At the r2SCAN+rVV10 level, the reaction Si-C + CH3OH → Si-OCH3 + H-C of one molecule with one Si-C bond in amorphous SiOCN with 11% H (modelled as Si40O40N18C10H14) (at one 1.84 Å bond picked as typical, with the attacked Si bonded to 1 O and 3 C, and the leaving C to 2 H and 2 Si at angles of 105°, 109° and 114° to the bond, with the molecule beside it, before it reacts) (remark: the glass is a bond-switching model) shows a Si···C separation of the attacked centre and the leaving atom of 1.84 Å, a distance between the attacked Si and the O of the molecule of 5.43 Å, an interatomic distance between the reacting molecule's O and the migrating H of 0.97 Å and a d(C_leaving–H_transferred) of 5.96 Å. According to r2SCAN+rVV10, the reaction Si-CH3 + HBr → Si-Br + CH4 of one molecule with one Si-CH3 bond in amorphous SiC:H with a hydrogen content of 42 at.% (simulation cell Si₄₀C₄₄H₆₀) (at one 1.87 Å bond picked for a low transition state, with the attacked Si bonded to 1 H and 3 C, and the leaving C to 3 H and 1 Si at angles of 107°, 112° and 114° to the bond, with the molecule beside it, before it reacts) (remark: the glass is a bond-switching model) has a Si···C separation of the attacked centre and the leaving atom of 1.88 Å, a distance between the attacked Si and the Br of the molecule of 3.38 Å, an interatomic distance between the reacting molecule's Br and the migrating H of 1.43 Å and a d(C_leaving–H_transferred) of 2.81 Å.